DFT results

tetragonal K2NiPuO6 (#139)
functional: r2SCAN+U
modulus of the Ni atomic spin moment with SO coupling: 1.17 μB
modulus of the Pu atomic spin moment with SO coupling: 1.20 μB
total spin moment (SOC included): 2.01 μB per formula unit

Y8C3NSe4 (R-3m)
functional: DFT (r2SCAN)
V/N: 20 Å³/atom

rhombohedral TiNb3O6 (#148)
functional: r2SCAN+U
n-type DOS effective mass: 7.0 m_e
effective DOS N_c (T = 300 K): 4.7e+20 per cm³
CB1–CB2 separation: 0.35 eV
effective mass of holes: 3.0 m_e
hole DOS effective mass: 4.5 m_e
hole effective density of states (Nv) at 300 K: 2.4e+20 per cm³

C6H5O7PSSn2 (P-1)
functional: r2SCAN+rVV10
hole DOS effective mass: 5.2 m_e
hole effective density of states (Nv) at 300 K: 3e+20 per cm³
ΔE(VB1–VB2): 0.09 eV